| compound | system | functional | remark | result |
|---|---|---|---|---|
| low-density amorphous InGaZnO<sub>4</sub> (5.53 g/cm³) | Ga atom (neighbours O at 1.84, 1.86, 1.86 and 1.87 Å; nearest metal In at 3.01 Å; 2.39 Å from the defect) at interstitial H (charge +1; as a hydroxyl; nearest metals Ga at 2.4 Å, Ga at 2.5 Å, In at 2.7 Å, Ga at 2.8 Å and In at 3.5 Å) | LAK on r2SCAN geometries | such values missed their lab check; a learned potential made the glass | quadrupole coupling C_Q of ⁷¹Ga -16.8 MHz; field-gradient asymmetry η 0.70 |
| H/Si(100)-(2×1) (1 ML, one H per dimer atom) | Cl atom (bonded to Nb; Cl-Nb 2.33 Å; one of 4 alike) of intact adsorbed NbCl5, surface coverage 0.85 nm⁻² | r2SCAN ΔSCF on r2SCAN+rVV10 geometries | its lab check passed, but had no case like this; less sure, as electrons probably drifted into a level that the hole pulls down | core-level Cl 2p3/2 binding energy (from the vacuum level of the adsorbate-free surface, calibrated to one measured line) 203.69 eV |
| amorphous SiO2 with 4.1 OH per nm² | reaction O-H* + AlMe2(OiPr) → O-AlMe2* + iPrOH (AlMe2(OiPr) = isopropoxodimethylaluminium) at a full inhibitor layer of bis(dimethylamino)dimethylsilane (bound by SiMe2(NMe2)2 + H* → SiC4H12N* + C2H7N; 2.1 per nm²), 1.45 nm² cell, gas at 10 Pa | transition-state theory on rev-vdW-DF2//r2SCAN+rVV10 | not checked against measurements; from a constrained structure, not a true saddle; one patch of a glass that a learned potential made; the slab has a lower form; the top may be a constrained point on the way into the layer; with estimated vibrations | Arrhenius activation energy of the reaction from the adsorbed state (250 °C) 0.72 eV; log10 of the rate constant of the reaction from the adsorbed state in s⁻¹ (250 °C) 6.1; log10 of the reverse rate constant in s⁻¹ (250 °C) 7.3; log10 of the reaction probability per collision (250 °C) -3.4 |
| unsupported 6-cation-layer (001) slab cleaved from ferroelectric o-HfO<sub>2</sub> (Pca21) | polar c axis, 1 O replaced by N on the positive surface and 1 by F on the negative surface per 26 Å² cell | r2SCAN+rVV10 | not checked against measurements; the k-mesh can miss a band edge | electron affinity (from the bulk band edge, polarization's positive face) 2.42 eV; electron affinity (from the bulk band edge, polarization's negative face) 2.75 eV |
| Ru(0001), with a quarter layer of O in hcp hollows (2×2) | Cl atom (bonded to Si, and to Ru of the surface) of intact adsorbed SiH3Cl, coverage 0.99 per nm² | r2SCAN+rVV10 | at best metastable, as a reacted form is lower | bond length Cl-Si 2.11 Å; bond length Cl-Ru (to the surface) 2.57 Å; height above the adsorbate-free surface's top heavy atom 1.4 Å |
| clean Mo(110) | Si atom (bonded to 2 H and N, and to 2 Mo of the surface; one of 2 alike) of intact adsorbed trisilylamine, surface coverage 0.89 nm⁻² | r2SCAN ΔSCF on r2SCAN+rVV10 geometries | its lab check passed, but had no case like this; partly dissociated, with a bond stretched by over 18%; at best metastable, as a reacted form is lower | core-level Si 2p3/2 binding energy (from the Fermi level, calibrated to one measured line) 100.53 eV |